Simulation summary

GaNiPt₂ (P4/mmm, no. 123) by SCAN+rVV10 (remark: doubtful: it includes the strain energy of another functional's geometry) → formation energy -0.52 eV atom⁻¹
MgCdSi2P4 (I-4) by HSE06 (remark: doubtful: it includes the strain energy of another functional's geometry) → formation energy -0.38 eV atom⁻¹
Mo₃SnSe₈ (R-3, no. 148) by PBEsol → formation energy -0.24 eV atom⁻¹
GaCu₂LaGe (I4mm, no. 107) by LDA → formation energy -0.54 eV atom⁻¹
AgYTe₂ (P-3m1, no. 164) by r2SCAN → formation energy -1.09 eV atom⁻¹
In2Ga3SbAs4 (R3m) by r2SCAN → formation energy -0.32 eV atom⁻¹
CuAu (Pmma, no. 51) by LDA (remark: doubtful: it includes the strain energy of another functional's geometry) → formation energy -0.04 eV atom⁻¹ [experiment: CuAu (CuAu I, P4/mmm): formation enthalpy = -17.9 kJ/mol (298 K)]
Zn₂Sc₃Ge (P-3m1, no. 164) by HSE06 → formation energy -0.55 eV atom⁻¹
Ni₃Ti₃GeSi₂ (P-62m, no. 189) by OFR2 → formation energy -0.76 eV atom⁻¹
ZrGe2O6 (Cm) by r2SCAN → formation energy -2.39 eV atom⁻¹
SnSi₂Ge₂O₉ (C2, no. 5) by r2SCAN → formation energy -2.20 eV atom⁻¹
CoCa₃O₆ (C2/m, no. 12) by r2SCAN → formation energy -2.15 eV atom⁻¹
Sr₃GeO₅ (P-43m, no. 215) by BLYP → formation energy -2.62 eV atom⁻¹
indium(I) selenide (Cmcm, no. 63) by r²SCAN+SOC → formation energy -0.40 eV atom⁻¹
MgZnCaBa (F-43m, no. 216) by PET-OMat-S (machine-learned potential) → formation energy -0.08 eV atom⁻¹
Al₂In₃AsSb₄ (R3m, no. 160) by PBEsol → formation energy -0.11 eV atom⁻¹
Ca2Se3 (I41md) by PBEsol → formation energy -1.48 eV atom⁻¹
WNb₃S₈ (C2/m, no. 12) by HSE06+D3(BJ) → formation energy -1.08 eV atom⁻¹
AlSc₂N₃ (Cmcm, no. 63) by HSE06 → formation energy -1.73 eV atom⁻¹
Al₂InP₂Sb (P3m1, no. 156) by PET-OMAD-S (machine-learned potential) → formation energy -0.26 eV atom⁻¹
L12 PdPt₃ by r²SCAN+SOC → formation energy -0.03 eV atom⁻¹
Ga₂Cd₂O₅ (R3m, no. 160) by LDA → formation energy -1.67 eV atom⁻¹
La₂MgO₄ (Imma, no. 74) by PBEsol → formation energy -3.09 eV atom⁻¹
In₂AlRhMg₂ (C2/m, no. 12) by PBEsol → formation energy -0.22 eV atom⁻¹
Be₂LiNaAs₂ (P-3m1, no. 164) by AM05 → formation energy -0.37 eV atom⁻¹
Hf₃Se₅Te (R3, no. 146) by PET-OMat-S+D3(BJ) (machine-learned potential) → formation energy -1.25 eV atom⁻¹
NiMo₃Nb₄ (Pmmm, no. 47) by HSE06 → formation energy -0.09 eV atom⁻¹
VZrTaN₃ (P-6, no. 174) by PBEsol → formation energy -1.28 eV atom⁻¹
Y2NBr3 (C2/m) by PBEsol → formation energy -2.02 eV atom⁻¹
AlCuPtTi (F-43m, no. 216) by MACE-MPA-0 (machine-learned potential) → formation energy -0.71 eV atom⁻¹
Ga₂InNi₃Ti₃ (Amm2, no. 38) by MACE-MPA-0 (machine-learned potential) → formation energy -0.45 eV atom⁻¹
arsenic triselenide (P-3m1, no. 164) by HSE06+D3(BJ) → formation energy -0.09 eV atom⁻¹ [experiment: As2Se3 (phase not stated): formation enthalpy = -102.6 kJ/mol, or -0.2127 eV/atom]